Calculated properties

[rev-vdW-DF2 with HSE06 band edges] ferroelectric lithium metaniobate, Y on the Li site, chemical potentials referenced to the elemental phases (remark: not checked against measurements): formation energy ΔE_f with the Fermi level at the center of the bandgap = -4.47 eV, energetically most favorable charge state, Fermi level halfway between VBM and CBM = 2 e
[transition-state theory on HSE06-D3(BJ)//r2SCAN+rVV10] β-phase Si3N4(0001) with surface group densities of 6.0 nm⁻² (NH2) and 6.0 nm⁻² (NH), reaction N-AlMe(OiPr)* + NH3 → N-Al(NH2)(OiPr)* + CH4 (co-reactant's ligand exchange; following N-H* + AlMe2(OiPr) → N-AlMe(OiPr)* + CH4; the grafted Al is bonded to one N and two NH2 of the surface), cell cross-section 1.50 nm² parallel to the surface (remark: r2SCAN+rVV10 missed its lab check on barriers; a lower path may exist): lg(k/s⁻¹), adsorbed state → TS, at 300 °C = 3.5, lg(k/s⁻¹), adsorbed state → TS, at 400 °C = 4.9
[HSE06-D3//r2SCAN+rVV10] CH3F on α-quartz SiO2(0001) with 9.7 geminal silanols per nm², molecular adsorption, coverage 0.70 nm⁻² (remark: the same calculation in r2SCAN+rVV10 missed its lab check): adsorbate binding energy E_b (more negative = stronger binding) = -0.23 eV
[transition-state theory on optB88-vdW//r2SCAN+rVV10] Ru(0001) (clean surface), MoCl5 adsorbed on a full inhibitor layer of bis(dimethylamino)dimethylsilane (bound by SiMe2(NMe2)2 → SiC6H17N2* + ½ H2; 1.9 per nm²), surface cell area 1.57 nm², p = 10 Pa (remark: not checked against measurements; the adsorbed precursor is ionized, so this holds only at about one per cell; with estimated vibrations): log10(θ) at adsorption-desorption equilibrium for the intact molecule, 400 °C, reactions ignored = 0.0
[RPBE//rev-vdW-DF2] adsorbate layer of C6H6 on Si-terminated C54-type TiSi2(111), 1.82 nm² of surface per periodic cell (remark: not checked against measurements): mean adsorption energy per adsorbate at 0.6 per nm² (negative values mean binding) = 0.22 eV, mean adsorption energy per adsorbate at 1.1 per nm² (negative values mean binding) = 0.23 eV, mean adsorption energy per adsorbate at 1.7 per nm² (negative values mean binding) = 0.25 eV, mean adsorption energy per adsorbate at 2.2 per nm² (negative values mean binding) = 0.27 eV, mean adsorption energy per adsorbate at 3.3 per nm² (negative values mean binding) = 0.53 eV
[HSE06 on r2SCAN geometries] amorphous In-Ga-Zn-O (In:Ga:Zn = 4:2:3), O atom (bonded to 4 In; 3.39 Å from the defect) at an O vacancy (charge 0; the missing O was bonded to 3 In and 1 Zn; nearest metals In at 1.7 Å, In at 2.1 Å, Zn at 2.4 Å, In at 2.7 Å and Zn at 3.1 Å) (remark: such values missed their lab check; a learned potential made the glass; it may ionize in a larger cell): ¹⁷O quadrupole coupling C_Q (eQV_zz/h) = 2.85 MHz
[PBE0-D3(BJ)] gas-phase reaction GaH3(py) → GaH3 + pyridine, py: pyridine (remark: this method missed its lab check): reaction enthalpy for bond cleavage at 298 K = 94.8 kJ mol⁻¹, ΔS of reaction at T = 298 K and p = 1 bar = 131 J/(mol K)
[LAK] oxygen vacancy in TiN(001)/m-HfO2(010)/TiN(001) stack with oxygen content raised by 7.5 atoms per nm², N = 9.4×10¹³ cm⁻², 2.1 Å from the electrode's outermost plane at interface 2, site with 2 Hf and 1 Ti bonds (remark: one site in one model): number of electrons transferred from the defect to the electrode (Bader) = 1.01
[transition-state theory on optB88-vdW//r2SCAN+rVV10] bare TiN(100), methoxytrimethylsilane adsorbed, 1.16 nm² cell, gas at 10 Pa (remark: not checked against measurements): log10(θ) at adsorption-desorption equilibrium for the intact molecule, 250 °C, reactions ignored = -5.6
[DFT-r2SCAN] Ir (iridium) (space group Fm-3m), compression ∥ [100], all other σ_ij = 0 (remark: past the first instability in r2SCAN): lateral strain in the [010] direction at 10% axial compression = 3.8 %, lateral strain in the [010] direction at 12% axial compression = 5.0 %, lateral strain in the [010] direction at 14% axial compression = 6.4 %, lateral strain in the [010] direction at 15% axial compression = 7.1 %, lateral strain in the [010] direction at 16% axial compression = 8.1 %
[harmonic transition-state theory on r2SCAN+rVV10//rev-vdW-DF2] bond scission in SiBrCl2* yielding SiCl2* + Br* on Si-terminated TiSi(210) (axes chosen so that b < c < a) (remark: the same calculation in rev-vdW-DF2 missed its lab check on barriers): log10(k_f/s⁻¹) at 200 °C = 11.6, log10(k_f/s⁻¹) at 300 °C = 11.8, log10(k_f/s⁻¹) at 400 °C = 11.9, log10 of the backward rate constant in site⁻¹ s⁻¹ at 300 °C and unit coverages = 11.1
[LAK on r2SCAN geometries] amorphous InGaZnO4, Zn atom (bonded to 4 O; 2.29 Å from the defect) at interstitial H (charge -1; as H on metal; nearest metals Ga at 1.5 Å, Zn at 2.3 Å, Ga at 2.5 Å, Ga at 2.9 Å and Zn at 3.0 Å) (remark: such values missed their lab check; a learned potential made the glass; the structure isn't a minimum in HSE06; usually not the lowest form at this charge): zinc-67 quadrupolar coupling C_Q = 12.9 MHz
[r2SCAN+rVV10] V_WV_Se vacancy complex on adjacent sites in freestanding monolayer 2H-WSe2 (remark: not checked against measurements): formation energy when neutral (from bcc W and solid Se) = 6.36 eV, formation energy of the neutral defect under W-rich conditions = 5.55 eV, formation energy of the neutral defect under Se-rich conditions = 4.74 eV
[ωB97M-V//ωB97X-D3(BJ)] gaseous RhH(PF3)⁺, cation of: hydrido(trifluorophosphine)rhodium: spin multiplicity of the ground state = 2
[r2SCAN ΔSCF on r2SCAN+rVV10 geometries] RuAl(110) (clean surface), surface Al atom (bonded to 6 Ru and 4 Al, and to Zr of the adsorbate; level with the adsorbate-free surface's top heavy atom) beside intact adsorbed Zr(NMe2)4, adsorbed at an areal density of 1.00/nm² (remark: its lab check passed, but had no case like this): Al 2p3/2 core-level shift with respect to the substrate line = 0.19 eV, Al 2p3/2 core-level shift excluding final-state screening, relative to the same line of the substrate = 0.37 eV, Al 2p3/2 core-level shift from the substrate line (final-state part only) = -0.18 eV
[ωB97M-V//ωB97X-D3(BJ)] the gas-phase dissociative electron attachment e⁻ + GaMe2(hfac) → GaMe(hfac) + CH3⁻, hfac: hexafluoroacetylacetonato (remark: not checked against measurements): E_th (thermochemical, 0 K) = 2.95 eV
[r2SCAN+rVV10] α-germanium(II) selenide (space group Pnma), Ti interstitial (remark: this charge state isn't settled): r_min(Ti–Se), charge state q = +4 = 2.42 Å, r_min(Ti–Se), charge state q = +3 = 2.52 Å, r_min(Ti–Se), charge state q = +2 = 2.40 Å, r_min(Ti–Se), charge state q = +1 = 2.50 Å, r_min(Ti–Se), charge state q = -1 = 2.49 Å
[r2SCAN-D4//ωB97X-D3(BJ)] the gas-phase ion-pair formation e⁻ + RuCpMe(CO)2 → RuCp(CO)2⁺ + CH3⁻ + e⁻ (remark: not checked against measurements): E_th (thermochemical, 0 K) = 9.35 eV
[PBE0-D3(BJ)//ωB97X-D3(BJ)] gaseous SbMe2, name: dimethylantimony (remark: not checked against measurements): vertical ionization potential = 7.57 eV, adiabatic ionisation energy = 7.52 eV, VEA = 0.69 eV, electron affinity E(optimized neutral) − E(optimized anion) = 0.78 eV, anion VDE = 0.78 eV
[CCSD(T)//PBE0-D3(BJ)] gas-phase reaction Al(NEt2)3 → AlH(NEt2)2 + EtN=CHMe (remark: not checked against measurements): reaction enthalpy ΔH_r at T = 298 K = 142.2 kJ mol⁻¹
[r2SCAN+rVV10] free-standing (110) film of 12 cation layers cut from zinc blende (F-43m) AlN, Miller indices referred to a 4.4 × 4.4 × 4.4 Å cell, clean surface (remark: not checked against measurements; the k-mesh can miss a band edge): electron affinity (EA) based on the bulk conduction band edge, averaged over the top and bottom surfaces = 2.55 eV
[r2SCAN ΔSCF on r2SCAN+rVV10 geometries] bare (010) surface of NiSi (space group Pnma, b < a and b < c), F atom (in F3Si; bonded to Si; one of 3 alike) of reacted SiF4 (split into F3Si (on Si) and F (on Si)), adsorbed at an areal density of 0.89/nm² (remark: not checked against measurements; the thin slab distorts; the surface is metastable, as it has a lower form; other products may be lower): chemical shift of the fluorine 1s binding energy relative to fluorine bonded to silicon in SiF4 vapour, corrected by adding the work function of the adsorbate-free surface = -3.77 eV, F 1s CLS in the initial-state approximation, relative to F bonded to Si in gas-phase SiF4, after addition of the adsorbate-free slab's work function = -0.98 eV, final-state contribution to the F 1s core-level shift relative to F bonded to Si in gas-phase SiF4, with the work function of the adsorbate-free surface added = -2.79 eV
[optB88-vdW//r2SCAN+rVV10] native copper oxide modeled as Cu2O(100) with 5.6 bridging OH nm⁻², reaction O-[C6H11]* + Hf(NMe2)4 → O-Hf(NMe2)3* + [C6H11]NMe2 (Hf(NMe2)4 = tetrakis(dimethylamido)hafnium) at a full inhibitor layer of 3-hexyne (bound by hexyne + H* → C6H11*; 2.8 per nm²), cell footprint 1.43 nm² (remark: not checked against measurements): reaction energy from the separated reactants to the adsorbed products = 2.20 eV, ΔE, separated reactants → separated products = -0.50 eV
[rev-vdW-DF2] reaction CpH* → (Cp)* + H* on N-terminated ε-TaN(10-11) (remark: not checked against measurements): energy of reaction with all species adsorbed separately = -0.63 eV